| formula | symmetry | case | theory | result |
|---|---|---|---|---|
| Ba(O2)3 | C2/c | (22-1) surface, ending in O over half a plane of O, half a plane of O and BaO and, on the other side, ending in O over half a plane of O, 2 O, half a plane of O and BaO | r²SCAN | surface energy γ̄ (mean of top and bottom surfaces) 0.18 J/m2; mean tensile surface stress averaged over in-plane directions 0.2 N/m |
| monoclinic Pt₅Se₄ | No. 14 | (0 0 1) face, Pt termination above 2 Se | r²SCAN | surface energy γ 0.54 J/m2 |